{"compound": "monoclinic ordered AgSe0.25S0.75", "space_group": "Pm, No. 6", "method": "r²SCAN-L", "remark": "doubtful: the cell and its end members may not have kept one structure", "mixing enthalpy with respect to C2/m AgSe and C2/m AgS [meV/atom]": 3.658}
{"compound": "monoclinic ordered AgSe0.75S0.25", "space_group": "Pm, No. 6", "method": "r²SCAN", "remark": "doubtful: the cell and its end members may not have kept one structure", "mixing enthalpy with respect to C2/m AgSe and C2/m AgS [meV/atom]": 3.451}